{"formula": "Bi3SbSe2Te4", "case": "neutral Te-on-Bi antisite (site 2 of 3) in a sheet, 20-atom cell", "xc": "DFT (PBEsol)", "remark": "doubtful", "work function φ [eV]": 4.75}
{"formula": "chalcopyrite CuInSe₂", "case": "(110) slab, 6.1 Å film", "xc": "DFT (PBEsol)", "conduction band minimum below the vacuum level [eV]": 4.54, "experiment": "CuInSe2 (chalcopyrite, I-42d): electron affinity 4.58 eV (300 K)"}
{"formula": "orthorhombic ordered NiGe₀.₅Si₀.₅", "sg": "#31", "xc": "vdW-DF-cx", "remark": "doubtful: it includes the strain energy of another functional's geometry", "ΔE_f [eV per atom]": -0.44}
{"formula": "orthorhombic SrCaTiSnO₆", "sg": "#47", "xc": "DFT (PBEsol)", "ΔE_f [eV per atom]": -2.74}